Crystal, Symmetry, System, Theory, Remark, C 1s XPS chemical shift vs. C on the Si site (q = 0) [eV]
quartz (SiO2), P3221, "C_Si-V_O, charge -2, atom: C with 2 O at 1.42 to 1.45 Å and 1 Si at 1.82 Å, part of the defect", HSE06 ΔSCF on r2SCAN geometries, such values missed their lab check, -9.03